{"compound": "HfNBr on BiOI", "method": "r²SCAN+rVV10 with HSE06 band edges", "band offset CBM(top layer) − CBM(bottom layer) [eV]": 0.895}